With DFT-PBEsol, we obtain for ordered Cd0.75Zn0.25S in Pmm2, No. 25 an atomic volume of 23.2 Å³/atom. With HSE06+D3(BJ), we obtain for GeSbTe3 in R-3, No. 148 a theoretical min. direct gap of 0.411 eV. Calculations on Zr2AlN3 in Immm, No. 71 with DFT (r2SCAN) yield an atomic volume of 11.0 Å³/atom. Calculations on AgAlSnS4 in I-4, No. 82 with hybrid DFT (HSE06) yield a theoretical band gap of 2.79 eV. Calculations on Rh3P3I4Cl2 in Cm, No. 8 with r²SCAN+D3(BJ) yield a ΔEf of -0.66 eV atom⁻¹. With r²SCAN+SOC, we obtain for VAl2W3 in P4/mmm, No. 123 a mean density of states in a window of roughly ±0.2 eV centred on EF of 0.672 states/eV per atom. Calculations on chalcopyrite MgSiAs2 in I-42d, No. 122 with DFT-PBEsol yield a ΔEf of -0.29 eV atom⁻¹. With DFT (r2SCAN), we obtain for Zr2PdAl3 in R-3m, No. 166 (+3% uniaxial strain along [1-100]) a lattice parameter a of 5.460 angstrom, a lattice constant c of 12.52 angstrom, a ρ of 5.803 g/cc, a mean NN distance of 2.746 angstrom, a shortest Al–X distance (X in the first shell) of 2.598 angstrom and a maximum first-shell bond length around aluminum of 2.730 angstrom.